First-principles data

Q: What does DFT-PBEsol give for the Ti5Mo (110) surface (space group P-1) (7.9 Å slab)?
A: The density of states within about 0.2 eV of the Fermi level is 1.625 states/eV per atom.

Task: estimate the HISS result for the ZnAl (100) surface (space group P4/nmm) (7.0 Å slab) (remark: doubtful).
Answer: density of states within about 0.2 eV of the Fermi level 0.353 states/eV per atom

Q: What does hybrid DFT (HSE06) give for the (001) surface of MgTi4O8 (space group F-43m) (8.4 Å film)?
A: The density of states within about 0.2 eV of the Fermi level is 0.245 states/eV per atom.

Task: estimate the DFT-PBEsol result for the (010) surface of PdAu6In2 (space group C2/m) (4.1 Å film) (remark: doubtful: the cells may differ in a second way, such as a distortion that only some of them made, so their differences needn't come from the stated change).
Answer: density of states within about 0.2 eV of the Fermi level 0.266 states/eV per atom